Compound & Space group & System & Method & Remark & Isotropic part of the ¹⁷O hyperfine tensor [MHz] & Anisotropic part b of the ¹⁷O hyperfine interaction (A∥ = a$_{iso}$ + 2b) [MHz] & ¹⁷O nuclear quadrupole coupling e²Qq/h [MHz] & Atomic spin population (Voronoi partitioning) [electrons] \\
\hline
InGaZnO4 & P2/m & P on O's site, Ga and Zn ordered in rows, charge 0, spin 1/2, on the O site with 2 Ga and 2 Zn at a mean 2.03 Å, about Cs symmetry, nucleus: O with 2 Ga at 1.86 to 1.87 Å and 1 Zn at 2.04 Å, 2.96 Å from the atom with the most spin & PBEsol on HSE06 geometries & this charge is never the stable one & -30.0 & -6.68 & 6.35 & 0.044 \\